Computed values

crystal  system  theory  Nb-N distance (bond that the reaction breaks) [Å]  Nb-N Mayer bond order (bond that the reaction breaks)  H-O distance (bond that the reaction breaks) [Å]  H-O Mayer bond order (bond that the reaction breaks)  Nb-O distance (bond that the reaction forms) [Å]  Nb-O Mayer bond order (bond that the reaction forms)
reactant complex of the gas-phase protolysis Nb(N(CH3)2)5 + CH3CH(CH3)OH → Nb(CH3CH(CH3)O)(N(CH3)2)4 + HN(CH3)2  calculated as a singlet  ωB97X-D3(BJ)  2.06  0.80  0.96  0.93  2.50  0.21